DFT results

Within r²SCAN, MgHfNiPd (space group Cmm2) is found to have an energy of formation of -0.49 eV per atom. Within PBEsol, YHf2B6 (space group P6/mmm) is found to have an energy of formation of -0.92 eV per atom. Ga5P3AsSb (space group R3m) was studied in MS1 (remark: doubtful: it includes the strain energy of another functional's geometry), where its energy of formation equals -0.31 eV per atom. Within r²SCAN+SOC, YHfAl (space group P4/nmm) is found to have an energy of formation of -0.28 eV per atom. Within PBEsol+D3, CsRbH2Br4 (space group I422) is found to have an energy of formation of -1.30 eV per atom. Within HSE06, LaCuO2 (space group Pmma) is found to have an energy of formation of -2.15 eV per atom. Cs2YbCl4 (space group I4/mmm) was studied in PBEsol, where its energy of formation equals -2.21 eV per atom. ZrRuPtZn (space group Pmmm) was studied in r²SCAN, where its energy of formation equals -0.73 eV per atom. Within GAM, Ba2LaSbO6 (space group R-3) is found to have an energy of formation of -2.37 eV per atom. Within r²SCAN, RuCuAl (space group P4/nmm) is found to have an energy of formation of -0.31 eV per atom. BaCu2SiS3Se (space group P1) was studied in PET-MAD-S 1.6 (machine-learned potential), where its energy of formation equals -1.05 eV per atom. Within HSE06, In2GaN2As (space group P3m1) is found to have an energy of formation of -0.03 eV per atom. NaBC (space group P6_3/mmc) was studied in WC, where its energy of formation equals -0.04 eV per atom. NaScBi2O6 (space group R3) was studied in PBEsol, where its energy of formation equals -1.80 eV per atom. Ti3ZnN (space group P6_3/mmc) was studied in LDA, where its energy of formation equals -1.00 eV per atom. Within PET-OMat-S (machine-learned potential), Ti3ZnAl3Si2 (space group P-62m) is found to have an energy of formation of -0.41 eV per atom. SrBa3S4 (space group P4/mmm) was studied in WC, where its energy of formation equals -2.14 eV per atom. Hf2TiPt9 (space group P-3m1) was studied in HSE06, where its energy of formation equals -1.17 eV per atom. Al3NPAs (space group P3m1) was studied in PBEsol, where its energy of formation equals -0.50 eV per atom. Within SevenNet-l3i5 (machine-learned potential), K2NaInBr4 (space group P2/m) is found to have an energy of formation of -1.51 eV per atom. InGa3N4 (space group Pmm2) was studied in r²SCAN, where its energy of formation equals -0.47 eV per atom. K2SnBr4 (space group C2/m) was studied in PBEsol, where its energy of formation equals -1.44 eV per atom. Ta3TiVN5 (space group P3m1) was studied in LDA (remark: doubtful: it includes the strain energy of another functional's geometry), where its energy of formation equals -1.84 eV per atom. Within BEEF-vdW, LaGeNO2 (space group Imma) is found to have an energy of formation of -1.80 eV per atom.